Computed values

We ran transition-state theory on optB88-vdW//r2SCAN+rVV10 on the reaction C3H7O* + H2 → iPrOH + H* at a full inhibitor layer of isopropanol (bound by iPrOH → C3H7O* + ½ H2; 4.0 per nm²) on bare W(110) (1.48 nm² cell, gas at 10 Pa) (remark: r2SCAN+rVV10 missed its lab check on layers' densities and losses; a barrierless path may exist; a higher saddle may lie on the way; the loss may only thin the layer) and found that its log10 of the net rate per site in s⁻¹, ignoring competing reactions (150 °C) is -7.4, its log10 of the net rate per site in s⁻¹, ignoring competing reactions (250 °C) is -3.3, its log10 of the net rate per site in s⁻¹, ignoring competing reactions (350 °C) is -1.5 and its log10 of the net rate per site in s⁻¹, ignoring competing reactions (450 °C) is -0.9.

We ran HSE06-D3(BJ)//r2SCAN+rVV10 on the reaction O-H* + MoO2Cl2 → O-MoO2Cl* + HCl on monoclinic HfO2(001) (aminated, bridging NH2: 3.8 nm⁻², bridging OH: 3.8 nm⁻²) (1.06 nm² of surface per supercell) (remark: not checked against measurements; the slab has a lower form) and found that its reaction energy (from the separated reactants to the separated products) is -0.88 eV.

When the reaction Ru(chd)(CO)2* + H2 → RuH(chd)(CO)2* + H* (with that H on an atom that held the fragment) on amorphous MoO3 with 4.1 OH per nm² (a model of molybdenum's native oxide), carrying the product of Ru(chd)(CO)3 → Ru(chd)(CO)2* + CO (1.46 nm² of surface per supercell) is calculated with rev-vdW-DF2//r2SCAN+rVV10 (remark: not checked against measurements; a spin crossing wasn't calculated; one patch of a glass that a learned potential made; the precursor's own reaction is doubtful), the activation barrier (from the adsorbed state) is 0.93 eV and the transition-state energy (relative to the separated reactants) is 0.89 eV.

We ran transition-state theory on r2SCAN+rVV10 on (tert-butylimido)tris(dimethylamido)tantalum adsorbed on a full inhibitor layer of aniline (bound by aniline → C6H6N* + ½ H2; 5.4 per nm²), less one molecule per cell, on clean Cu(111) surface (1.48 nm² of surface per supercell) (remark: not checked against measurements; with estimated vibrations) and found that its log10 of the rate constant of molecular desorption in s⁻¹ (150 °C) is 12.7.

We ran transition-state theory on r2SCAN+rVV10 on methoxo(methyl)bis(methylcyclopentadienyl)hafnium adsorbed on dried a-SiO2 with strained, exposed Si sites and 1.4 free OH/nm² (in-plane cell area 1.45 nm², pressure of the gas 10 Pa) (remark: not checked against measurements; one patch of a glass that a learned potential made; the slab has a lower form) and found that its log10 of the equilibrium fractional coverage by the intact molecule, ignoring reactions (250 °C) is 0.0.

When tris(methylcyclopentadienyl)yttrium adsorbed on a full inhibitor layer of aniline (bound by aniline → C6H6N* + ½ H2; 4.5 per nm²) on TiN (100), bare (1.78 nm² of surface per supercell) is calculated with transition-state theory on r2SCAN+rVV10 (remark: not checked against measurements; with estimated vibrations), the log10 of the rate constant of molecular desorption in s⁻¹ (150 °C) is 12.9.

We ran r2SCAN+rVV10 on the reaction InCp → C5H4In* + H* (by C-H scission; InCp = (cyclopentadienyl)indium) at a full inhibitor layer of aniline (bound by aniline → C6H6N* + ½ H2; 2.6 per nm²) on clean Mo(110) surface (1.54 nm² of surface per supercell) (remark: not checked against measurements; the inhibitors move aside, over an unknown barrier) and found that its reaction energy (from the separated reactants to the adsorbed products) is -0.06 eV.

We ran transition-state theory on optB88-vdW//r2SCAN+rVV10 on TaCl5 adsorbed on a full inhibitor layer of butanethiol (bound by BuSH → C4H9S* + ½ H2; 5.7 per nm²) on clean Ru(0001) surface (in-plane cell area 1.57 nm², pressure of the gas 10 Pa) (remark: not checked against measurements; with estimated vibrations) and found that its log10 of the equilibrium fractional coverage by the intact molecule, ignoring reactions (400 °C) is -7.7.

When the reaction Si-H* + MoCl5 → Si-Cl* + MoHCl4 at a full inhibitor layer of (dimethylamino)trimethylsilane (bound by SiMe3(NMe2) + H* → SiC3H9* + C2H7N; 3.4 per nm²), less one molecule per cell, on Si(100)-(2×1):OH,H (one pair per dimer, OH confined to one side of the dimer row) (in-plane cell area 1.18 nm², pressure of the gas 10 Pa) is calculated with transition-state theory on optB88-vdW//r2SCAN+rVV10 (remark: not checked against measurements; an electron may have moved between the precursor and the surface; an unconfirmed saddle; with estimated vibrations), the Arrhenius activation energy of the reaction from the adsorbed state (400 °C) is 1.46 eV and the log10 of the rate constant of the reaction from the adsorbed state in s⁻¹ (400 °C) is 1.4.

When H2 adsorbed on hydroxylated monoclinic ZrO2(-111), with 4.5 bridging OH per nm², carrying the product of O-H* + Ru(dmpd)2 → O-Ru(dmpd)* + Hdmpd (1.33 nm² cell) is calculated with HSE06-D3(BJ)//r2SCAN+rVV10 (remark: not checked against measurements; includes a rearrangement of the surface; the precursor's own reaction is doubtful), the molecular adsorption energy (negative if bound) is -0.53 eV.

When the reaction [C9H21NO3Si]H* + HfCl4 → [C9H21NO3Si]HfCl3* + HCl at a full inhibitor layer of (3-aminopropyl)triethoxysilane (bound by APTES → SiC9H22NO3* + H*; 1.7 per nm²) on amorphous Si3N4 with 4.3×10¹⁴ cm⁻² NH2 and 4.3×10¹⁴ cm⁻² NH (1.16 nm² of surface per supercell) is calculated with r2SCAN+rVV10 (remark: not checked against measurements; from a constrained structure, not a true saddle; its edge-sharing tetrahedra may be unusually reactive; one patch of a glass that a learned potential made; the products lie above the transition state; the reference layer relaxed to a lower form; the slab has a lower form), the transition-state energy (relative to the separated reactants) is -0.14 eV.

When tricarbonyl(2,3-dimethylbutadiene)ruthenium adsorbed on Si0.5Ge0.5(100)-2×1 surface with one hydrogen atom bonded to each end of every dimer (in-plane cell area 1.22 nm², pressure of the gas 10 Pa) is calculated with transition-state theory on optB88-vdW//r2SCAN+rVV10 (remark: not checked against measurements; one random arrangement of the alloy), the log10 of the equilibrium fractional coverage by the intact molecule, ignoring reactions (250 °C) is -7.7.